r2SCAN with independent particles and HSE06's gap gives Ge2TeS [Cm] a theoretical maximum solar cell efficiency for a film 100 nm thick of 24.4 %.